Q: What does r2SCAN+rVV10 give for CaEu2Ga [P4/mmm]?
A: The elongation of the equilibrium crystal shape is 1, the Wulff shape flatness is 1.25, the Wulff area fraction of the main facet family is 23 %, the average surface energy of the equilibrium crystal shape is 0.734 J/m², the formation energy of a 5-nanometer particle is -0.107 eV atom⁻¹ and the equilibrium crystal shape (ECS) sphericity Ψ is 0.94.

Q: What does r2SCAN give for Ba4Mn3O10 [Cmce]?
A: The elongation of the equilibrium crystal shape is 1.01, the Wulff shape flatness is 1.2, the Wulff area fraction of the main facet family is 42 %, the average surface energy of the equilibrium crystal shape is 0.86 J/m², the formation energy of a 5-nanometer particle is -2.568 eV atom⁻¹ and the equilibrium crystal shape (ECS) sphericity Ψ is 0.89.